Calculations on G-phase Al12Mn with DFT-r2SCAN yield an average DOS within approximately ±0.4 eV of the Fermi level of 0.275 states/eV per atom.
Calculations on a Ni dopant on an Al site in AlMn (Pm-3m) (1 out of 16) with DFT-PBEsol yield an average DOS within approximately ±0.4 eV of the Fermi level of 1.014 states/eV per atom, a spin polarization P close to the Fermi level of -67.43 %, a total spin moment per cell of 31.34 μ_B and a maximum site-projected spin moment of 2.027 μ_B.
With MS-B86bl, we obtain for ZnCaSr3Ba (I4/mmm) an average DOS within approximately ±0.4 eV of the Fermi level of 1.069 states/eV per atom.
With DFT-PBEsol, we obtain for a neutral Ni-on-Pd antisite in NiPdSrSb2 (P4/nmm) (supercell of 30 atoms) an average DOS within approximately ±0.4 eV of the Fermi level of 0.552 states/eV per atom.
Calculations on a Si dopant on a Pt site in MnPt (P4/mmm) (1 out of 16) with DFT-r2SCAN (remark: doubtful: the run may have ended in a false, metastable or unconverged electronic or spin state) yield an average DOS within approximately ±0.4 eV of the Fermi level of 0.355 states/eV per atom and a maximum site-projected spin moment of 4.005 μ_B.
With DFT-HSE06, we obtain for Al2Ti5C2N (R-3m) an average DOS within approximately ±0.4 eV of the Fermi level of 0.293 states/eV per atom.
Calculations on the neutral Al vacancy (5-fold site) in Al3Au8La3 (P-1) (supercell of 28 atoms) with DFT-HSE06 yield an average DOS within approximately ±0.4 eV of the Fermi level of 0.438 states/eV per atom.
With DFT-PBEsol, we obtain for Cd substituting for Au in La3AuGa3Ge2 (P31m) (1 in 6) an average DOS within approximately ±0.4 eV of the Fermi level of 0.469 states/eV per atom.
With DFT-r2SCAN, we obtain for La2GaSi3 (Fmmm) an average DOS within approximately ±0.4 eV of the Fermi level of 0.567 states/eV per atom.
With MS-PBEl, we obtain for Cd5Pd4 (I4/mmm) an average DOS within approximately ±0.4 eV of the Fermi level of 0.347 states/eV per atom.
With DFT-PBEsol, we obtain for ZnRu2Cr (P4/mmm) an average DOS within approximately ±0.4 eV of the Fermi level of 0.878 states/eV per atom.
Calculations on Sr substituting for La in LaAgIn5 (P4/mmm) (1 in 4) with DFT-PBEsol yield an average DOS within approximately ±0.4 eV of the Fermi level of 0.462 states/eV per atom.
With DFT-HSE06, we obtain for a neutral Si self-interstitial in Y8SiTe3Se3 (R-3m) (supercell of 30 atoms) an average DOS within approximately ±0.4 eV of the Fermi level of 0.353 states/eV per atom.
With vdW-DF3-opt2, we obtain for Ir2Zr (I41/amd) an average DOS within approximately ±0.4 eV of the Fermi level of 0.614 states/eV per atom.
With vdW-DF-cx, we obtain for AlPd (P213) an average DOS within approximately ±0.4 eV of the Fermi level of 0.273 states/eV per atom.
Calculations on a Zr dopant on a La site in LaYSbBi (R3m) (14.3% Zr-doped) with DFT-HSE06 yield an average DOS within approximately ±0.4 eV of the Fermi level of 0.136 states/eV per atom.